First-principles data

a free-standing (001) film of 6 cation layers cut from polar orthorhombic (Pca21) Hf0.5Zr0.5O2 (polar axis c, Hf and Zr in alternate planes, 1×2 cell, with 2 × (OH⁻ added on the positive face and H⁺ added on the negative face), doped with 2 Ga for Hf and 1 O vacancy per 53 Å² cell, dopants in the outermost cation layer at the polarization's negative face) was studied in one-shot HSE06 on r2SCAN+rVV10 orbitals and geometries (remark: not checked against measurements; includes a lasting rearrangement of the host), where its incorporation energy per Ga dopant from β-Ga₂O₃, with monoclinic HfO₂ as by-product equals -0.075 eV per Ga.
Within one-shot HSE06 on r2SCAN+rVV10 orbitals and geometries, a free-standing (10-10) film of 6 cation layers cut from wurtzite (P63mc) AlN (3×2 cell, bare, doped with 1 Ga for Al per 92 Å² cell, dopants in the middle layers) (remark: not checked against measurements) is found to have a solution energy (taking up wurtzite GaN and giving off wurtzite AlN) of 0.042 eV per Ga.